- Y3ScO6 [R3], -1.6% uniaxial strain along [0001]: HSE06 computed band gap 6.14 eV
- orthorhombic Pd10CdGaAs2 [Pmmm, #47], ε_biax = +0.5% in the (100) plane: r2SCAN lattice constant a 3.957 Å, unit cell dimension b 7.020 Å, c-axis length 8.011 Å, density 10.42 g/cc, average nearest-neighbor distance 2.571 Å, smallest first-neighbour distance of cadmium 2.825 Å
- trigonal CsNiRhCl6 [P-31m, #162], [11-20], [1-100] shear strain component = +4.5%: BEEF-vdW largest atomic spin magnetic moment 1.263 Bohr magnetons
- C10H4F2O2Se [Pnma]: r2SCAN+D3(BJ) hole effective mass m_h* harmonically averaged over directions 8.114 m_e
- tetragonal SnZrGe2O8 [P-42m, #111]: MACE-MPA-0 (machine-learned potential) lowest Γ-point phonon frequency excluding acoustic modes (imaginary reported as negative) -225.3 cm^-1
- trigonal Sn2ZrSeTe5 [P3m1, #156]: HSE12s DOS within ~0.2 eV of E_F 0.140 states/eV per atom
- L12 Fe3Ga [Pm-3m]: SevenNet-0 (machine-learned potential) ΔE_f -0.20 eV atom⁻¹
- monoclinic Sr2AgSn [P21/m, #11]: r2SCAN DOS within ~0.2 eV of E_F 0.601 states/eV per atom, G_H 17.60 GPa, VRH Young's modulus 44.52 GPa, Poisson's ratio (Voigt–Reuss–Hill average) 0.265, polycrystalline P-wave velocity 3.330 km s⁻¹, transverse elastic wave velocity in the polycrystal 1.884 km s⁻¹
- rhombohedral Sc2Rh4ZnIn [R-3m, #166]: HSEsol V/N 15.1 Å^3/atom
- cubic LaPt3 [Pm-3m, #221]: RPA@r2SCAN ΔE_f -0.82 eV atom⁻¹
- cubic Kr [Fm-3m, #225], pressure: 4 GPa: mBEEF (remark: doubtful) hole effective mass m_h* harmonically averaged over directions 1.334 m_e
- cubic perovskite TlMnF3, +1% axial strain in the [001] direction: LDA+U net magnetization 0.00 μB per atom